Q: What does ωB97M-V without VV10//ωB97X-D3(BJ) give for gaseous Si2 (name: disilicon)?
A: The permanent dipole moment (PDM) is 0.00 D.

Q: What does LAK on r2SCAN geometries give for an O atom (bonded to 3 In and 1 Zn; 3.94 Å from the defect) at an O vacancy (charge 0; the missing O was bonded to 2 In, 1 Ga and 1 Zn; nearest metals Ga at 1.7 Å, In at 2.0 Å, In at 2.2 Å, Zn at 2.2 Å and Zn at 3.1 Å) in a-In–Ga–Zn–O with cation ratio In:Ga:Zn = 2:1:1 (remark: such values missed their lab check; a learned potential made the glass; it may ionize in a larger cell)?
A: The ¹⁷O quadrupolar coupling constant C_Q is -1.43 MHz.

Task: estimate the PBEsol + Landauer transport result for Zn substituting for Al at the (101)[010] symmetric tilt grain boundary in θ-CuAl2 (1.08 solute atoms per nm²) (remark: the same calculation in r2SCAN missed its lab check on pure metals' clean boundaries; a lower structure of the clean boundary exists; may not be converged).
Answer: increase in resistance-area product over the clean boundary -0.018 fΩ m², area-normalized resistance 0.620 fΩ m², electron reflection coefficient R (mean) 38.5 % and areal Landauer conductance 0.6217 ×10¹⁵ S/m²

Task: estimate the RPBE-D3//r2SCAN+rVV10 result for SiMe3(NMe2) adsorbed on hydroxylated anatase TiO2(001), with 4.7 terminal OH per nm² (coverage 0.78 per nm², reacted: SiC5H16N (with H from the surface, unbound)) (remark: not checked against measurements; the real surface's reconstruction is left out; other products may be lower).
Answer: E<sub>ads</sub> for reactive adsorption from the gas phase (negative if exothermic) -1.39 eV

Task: estimate the DFT-r2SCAN result for polar orthorhombic (Pca21) Hf0.5Zr0.5O2 with Ga on 6.25% of the cation sites and compensating vacancies on 1.56% of the O sites ((001) film at -3% biaxial strain, one quasi-random Hf15Zr15Ga2O63 cell, single domain, axis 1 the long one and 3 along the polarization as counted from fluorite) (remark: not checked against measurements).
Answer: stiffness tensor element c<sub>44</sub> 80 GPa, stiffness tensor element c<sub>55</sub> 83 GPa and stiffness tensor element c<sub>66</sub> 132 GPa

Task: estimate the r2SCAN ΔSCF on r2SCAN+rVV10 geometries result for an O atom (in CO; bonded to C, and to Mo of the surface) of reacted COS (split into CO (on Mo) and S (on Mo)) on clean (110) surface of molybdenum (surface coverage 0.89 nm⁻²) (remark: not checked against measurements; other products may be lower).
Answer: chemical shift of the oxygen 1s binding energy relative to oxygen bonded to carbon in COS vapour, corrected by adding the work function of the adsorbate-free surface -4.85 eV, initial-state part of BE(O 1s) + Φ(adsorbate-free surface) − BE(1s of C-bonded O in COS gas) -0.69 eV and final-state term of ΔBE(O 1s) vs. O bonded to C in gas-phase COS, after adding the work function Φ of the adsorbate-free surface -4.16 eV

Task: estimate the ωB97M-V//r2SCAN+rVV10 result for AlCl3 on amorphous Si3N4 (4.3 F and 4.3 NH per nm²) (coverage 0.86 per nm², intact) (remark: not checked against measurements; one small patch, and a learned potential made the glass; the surface is metastable, as it has a lower form).
Answer: adsorption energy with respect to 1/2 Al<sub>2</sub>Cl<sub>6</sub>(g) -1.08 eV

Task: estimate the DFT-PBEsol result for a random distribution of aluminum vacancies in IrAl [Pm-3m] (11.8 defects per 100 lattice sites, i.e. 24% of the Al sublattice).
Answer: RMS atomic displacement from lattice sites 0.11 Å and largest principal strain against the perfect crystal at equal volume (in any cell, uncertain by up to 2 points) 0.4 %

Q: What does HSE06 on r2SCAN geometries give for a Zn atom (bonded to 4 O; 3.36 Å from the defect) at interstitial H (charge +1; as a hydroxyl; nearest metals Zn at 2.3 Å, Ga at 2.4 Å, Zn at 2.6 Å, Zn at 2.8 Å and Ga at 3.1 Å) in non-crystalline Ga-Zn oxide of metal composition Ga:Zn = 2:1 (remark: such values missed their lab check; a learned potential made the glass)?
A: The ⁶⁷Zn C_Q is -23.6 MHz.

Task: estimate the DFT-r2SCAN result for SrPtSn [Pnma] (r2SCAN-relaxed structure, b < a < c).
Answer: resistivity–mean free path product for transport along a, constant-λ approximation 31.4 ×10⁻¹⁶ Ω m², (ρ₀λ)_b, constant mean free path 19.7 ×10⁻¹⁶ Ω m², ρ₀λ product along c (constant mean free path approximation) 22.2 ×10⁻¹⁶ Ω m² and ρ<sub>0λ</sub> from the directionally averaged conductivity in the constant-mean-free-path approximation 23.5 ×10⁻¹⁶ Ω m²

Q: What does LAK + Boltzmann transport with a constant relaxation time give for TiNiSi-type LaPtSn [Pnma] (r2SCAN-relaxed structure, b < a < c) (remark: the same calculation in r2SCAN missed its lab check on Hall coefficients for a constant mean free path; the mean Hall coefficient's sign depends on the scattering that is assumed; so anisotropic that a polycrystal's value can lie far from the mean)?
A: The ordinary low-field Hall coefficient R<sub>H</sub> for B ∥ a at 295 K (negative for electrons) is 7.77 ×10⁻¹⁰ m³/C, the low-field Hall coefficient R<sub>0</sub> for H ∥ b at T = 295 K is -4.11 ×10⁻¹⁰ m³/C, the 295 K low-field ordinary Hall coefficient (B along c, electrons negative, holes positive) is 6.37 ×10⁻¹⁰ m³/C and the ordinary Hall effect (OHE) coefficient averaged over orientations at 295 K (weak field, negative for electrons) is 3.35 ×10⁻¹⁰ m³/C.

Task: estimate the ωB97M-V/SMD//B3LYP-D4 result for the third transition state in the aqueous cleavage of the B-N bond of B(OH)2-NHB(NH2)2 (a cluster model of boron nitride) by HF with H3O⁺ (3 further explicit waters, etchant at 1 mol/L, its parts already together, associative path; at this point: B-N breaks).
Answer: B-N WBO (bond to leaving group) 0.26, charge of the central B in Knizia's intrinsic atomic orbital scheme 0.99 e and IAO charge on the leaving N -0.78 e

Task: estimate the HSE06+D3(BJ)//r2SCAN+rVV10 result for Sb_4 on the α-cristobalite SiO<sub>2</sub>(101) surface, surface F concentration 4.9 nm⁻² (unreacted on the surface) (remark: the same calculation in r2SCAN+rVV10 missed its lab check; the flat form isn't level).
Answer: energy of the heaped or upright form less the flat-lying form -1.67 eV

Q: What does DFT-PBEsol give for the band of the antisymmetric Hf-O stretch of O bonded to three Hf (mixed with the bend of OH bonded to three Hf; skeletal bend at Hf bonded to three Cl and three O; the 2nd highest in wavenumber of 3 such; one mode per cell) at the reacting site after the step O-H* + HfCl4 → O-HfCl3* + HCl on hydroxylated m-HfO<sub>2</sub>(001) with 7.6 bridging OH/nm² (cell area 1.1 nm²) (remark: not checked against measurements; the product may have lower forms; less sure, as it couples to atoms that were held)?
A: The IR intensity per cell with the field normal to the surface is 1.2 km/mol.

Q: What does r2SCAN on HSE06 geometries give for Mn on Ga's site in wurtzite GaN [P63mc] (charge 0, spin 2, about C3v symmetry)?
A: The spin population summed over all Ga atoms is 0.12 electrons, the spin population summed over all Mn atoms is 3.70 electrons and the spin population summed over all N atoms is 0.17 electrons.

Q: What does r2SCAN+rVV10 give for a shorted capacitor of tetragonal (P4mm) BaTiO3 (001) between RuO2-ended SrRuO3(001) electrodes (9 cation planes thick, ending in BaO, cubic perovskite SrRuO3 strained to fit the film, abrupt single-domain model, polarity named as it started, at the interface that the polarization points toward) (remark: not checked against measurements; the film lost most of its polarization as it relaxed)?
A: The d(outermost film cations–first electrode plane) is 2.02 Å, the vertical buckling in the electrode's terminating layer at the interface is 0.06 Å, the total Bader charge in the interface-side half of the electrode slab is -1.44 e/nm², the average Bader charge of the film's outermost O atoms is -1.19 e and the max. height of film O above the film's terminating cation layer is -0.04 Å.

Q: What does LDA on r2SCAN+rVV10 geometries give for a Pca2_1 ZrO<sub>2</sub> (011) slab in vacuum (8 cation layers) (c as the polar axis, uptake of 3 NH<sub>3</sub> per surface in a 38 Å² cell) (remark: not checked against measurements)?
A: The energy of the parent bulk crystal relative to the bulk monoclinic (P21/c) phase is 40.1 meV per cation.

Q: What does RPBE//rev-vdW-DF2 give for V4Zn5 [I4/mmm] (remark: not checked against measurements)?
A: The formation enthalpy at 298 K including harmonic vibrational contributions is -0.042 eV per atom.

Task: estimate the r2SCAN + harmonic transition-state theory result for an O vacancy near the interface of monoclinic HfO2(001) on amorphous SiO2 (0.2 Å into the monoclinic HfO2 from interface 1, total charge +2, reaction: H in the O vacancy + H on a nearby anion → the vacancy + H2) (remark: one path at one site in one model; the bonds that change differ from those named; may include a change elsewhere in the stack; more than one step, with one saddle converged; only H's modes are counted; no tunnelling; not checked against measurements).
Answer: KIE (k<sub>H</sub>/k<sub>D</sub>) of the forward reaction at 125 °C 3.0, KIE (k<sub>H</sub>/k<sub>D</sub>) of the forward reaction at 400 °C 2.0, hydrogen/deuterium rate ratio of the back reaction at 125 °C 1.1 and hydrogen/deuterium rate ratio of the back reaction at 400 °C 1.4

Q: What does PBEsol ΔSCF on r2SCAN+rVV10 geometries give for an O atom (in C5H2F6O2; bonded to C, and to Si of the surface; accepting an H bond from O) of reacted hexafluoroacetylacetone (enol) (inserted into a surface Si-Si bond) on OH- and H-passivated Si(100)-2×1 (one of each per dimer, OH lining one side of the row and H the other) (surface coverage 0.85 nm⁻²) (remark: its lab check passed, but had no case like this; other products may be lower)?
A: The O 1s XPS binding energy referred to the vacuum level of the surface before adsorption and calibrated to a single measured peak is 536.82 eV.

Task: estimate the RPBE result for GB diffusion of Ge in fcc Cu, Σ9 (221)[1-10] symmetric tilt boundary (remark: the same calculation in r2SCAN missed its lab check).
Answer: solute segregation energy from the preferred site in bulk copper (negative for binding) -0.19 eV

Task: estimate the harmonic transition-state theory on optB88-vdW//rev-vdW-DF2 result for PF* → F* + P* on Al/Co-terminated CoAl(110) (remark: the same calculation in rev-vdW-DF2 missed its lab check on barriers; the saddle is mainly another motion than the bond's breaking).
Answer: log10 of the forward rate constant in s⁻¹ at 200 °C 11.2, log10 of the forward rate constant in s⁻¹ at 300 °C 11.4, log10 of the forward rate constant in s⁻¹ at 400 °C 11.6 and log10 of the reverse rate constant in s⁻¹ at 300 °C, per site at unit coverages 6.6

Task: estimate the PBEsol ΔSCF on r2SCAN+rVV10 geometries result for an O atom (bonded to C, and to Si of the surface) of intact adsorbed acetic acid on clean (010) face of orthorhombic NiSi (Pnma, shortest axis b) (surface coverage 0.89 nm⁻²) (remark: not checked against measurements; the thin slab distorts; the surface is metastable, as it has a lower form; at best metastable, as a reacted form is lower).
Answer: chemical shift of the oxygen 1s binding energy relative to oxygen bonded to carbon in AcOH vapour, corrected by adding the work function of the adsorbate-free surface -1.78 eV

Q: What does r2SCAN+rVV10 give for 2-atom palladium cluster on the (110) surface of tungsten (most stable cluster geometry obtained, surface reaction not included) (remark: this method missed its lab check; this method wrongly makes the bulk metal magnetic)?
A: The formation energy per atom with respect to bulk metal is -0.64 eV.

Task: estimate the B2GP-PLYP-D3(BJ)//ωB97X-D3(BJ) result for the gas-phase reaction e + NH<sub>2</sub>OH → OH⁺ + NH<sub>2</sub> + 2e (parent molecule: hydroxylamine) (remark: this method's mean absolute error is over its lab check's limit).
Answer: 0 K thermochemical threshold energy 15.46 eV

Task: estimate the RPBE on r2SCAN geometries result for Mn dissolved in ZrN [Fm-3m] (chemical-potential range limited by precipitation of the pure elements or by vacancies forming spontaneously, without other compounds as competing phases) (remark: not checked against measurements).
Answer: equilibrium interstitial diffusion activation energy Q in the Zr-rich limit, measured from its lowest-energy site 4.50 eV and equilibrium interstitial diffusion activation energy Q in the N-rich limit, measured from its lowest-energy site 6.47 eV

Q: What does r2SCAN+rVV10 give for Si-doped o-ZrO<sub>2</sub> (Pca2₁) at 6.25% of the cation sites, with the dopants layered in successive adjacent cation planes perpendicular to b (free of stress, Zr<sub>30</sub>Si<sub>2</sub>O<sub>64</sub> per cell, easiest unconstrained route found for 180° polarization switching in 32 formula units)?
A: The transition-state volume per cation is 33.64 Å^3 and the calculated bandgap energy (at the transition state) is 4.4 eV.

Q: What does PBE0-D3(BJ)//ωB97X-D3(BJ) give for the gas-phase dissociative electron attachment e⁻ + SnCl3(OSiH3) → SnCl3 + SiH3O⁻ (remark: not checked against measurements)?
A: The 0 K thermochemical threshold energy is 0.54 eV.

Q: What does rev-vdW-DF2 on r2SCAN+rVV10 geometries give for the reaction Si-F + HBr → Si-Br + HF of one molecule with one Si-F bond in fluorosilicate glass (SiOF) with 7% F (modelled as Si36F8O68) (at one 1.58 Å bond picked for a low transition state, with the attacked Si bonded to 1 F and 3 O, and the leaving F to 1 Si) (remark: the same calculation in r2SCAN+rVV10 missed its lab check on reaction energies; the glass is a bond-switching model)?
A: The final-state energy relative to the free reactant molecule and pristine glass (by-product in the gas phase, negative if exoergic) is 0.44 eV.

Q: What does ωB97X-D3(BJ) give for gaseous TiCl3(NH3)⁺ (singlet, cation of: amminetrichlorotitanium)?
A: The Ti–Cl distance (center to ligand) is 2.119 Å, the Ti–N distance is 2.109 Å, the Cl–Ti–Cl valence angle is 114 degrees and the ∠Cl–Ti–N is 104 degrees.

Q: What does DFT-r2SCAN give for an In atom (neighbours O at 2.10, 2.12, 2.20 and 2.33 Å; nearest metal Zn at 3.15 Å; 2.35 Å from the defect) with the most spin in its sphere at an O vacancy holding one H (charge 0; as H on metal; the missing O was bonded to 1 In, 1 Ga and 1 Zn; nearest metals Ga at 1.9 Å, Zn at 2.3 Å, In at 2.3 Å, Zn at 2.7 Å and In at 3.2 Å) in low-density a-InGaZnO<sub>4</sub> (ρ = 5.24 g/cm³) (remark: not checked against measurements; a learned potential made the glass; it may ionize in a larger cell; this method's Ga and In couplings were 30 to 70% too small in two measured radicals; the isotropic part lacks core polarization; this form is never the stable one in HSE06)?
A: The Fermi contact term for ¹¹⁵In is 6834 MHz, the ¹¹⁵In hyperfine coupling tensor principal component (smallest in magnitude) is 6750 MHz, the ¹¹⁵In hyperfine interaction along the principal axis of second-strongest coupling is 6758 MHz and the largest-magnitude principal value of the ¹¹⁵In hyperfine tensor is 6994 MHz.

Q: What does ωB97X-D3(BJ) give for an intermediate of the gas-phase ligand exchange TiCpCl3 + Al(CH3)3 → Ti(CH3)CpCl2 + Al(CH3)2Cl (spin multiplicity 1, containing both the breaking and the forming bonds)?
A: The distance between the Ti and Cl atoms whose bond is broken in the reaction is 2.52 Å, the Mayer bond order for the titanium–chlorine bond that undergoes cleavage in the reaction is 0.61, the distance between the Al and C atoms whose bond is broken in the reaction is 2.10 Å, the Mayer bond order for the aluminum–carbon bond that undergoes cleavage in the reaction is 0.54, the Ti–C distance (bond formed in the reaction) is 2.37 Å and the Mayer bond order of the new Ti–C bond made by the reaction is 0.66.